First-principles data

HSE03 predicts that CaNi4S6O2 [No. 166] (remark: doubtful: the cell and its end members may not have kept one structure) has an energy of mixing from CaNi4O8 and CaNi4S8 in the R-3m structure of 115.6 meV/atom.

HSE03 predicts that CaNi4S4O4 [C2/m] (remark: doubtful: the cell and its end members may not have kept one structure) has an energy of mixing from CaNi4O8 and CaNi4S8 in the R-3m structure of 32.21 meV/atom.

DFT (PBEsol) predicts that CaNi4S2O6 [No. 164] (remark: doubtful: the cell and its end members may not have kept one structure) has an energy of mixing from CaNi4O8 and CaNi4S8 in the R-3m structure of 43.13 meV/atom.